DFT results

With RPBE on rescaled r²SCAN geometries, we obtain for H trapped at a vacancy of Zr in ZrC (Fm-3m) (H next to 5 Zr, host C displaced off the lattice sites) (remark: not checked against measurements; the lone vacancy reconstructs, with host C displaced off the lattice sites) a vacancy trapping energy of interstitial hydrogen neglecting zero-point energy (positive when trapping is favorable) of 1.63 eV and a trapping energy of interstitial hydrogen at the vacancy (positive if trapping is favourable, including r2SCAN zero-point energy) of 1.78 eV.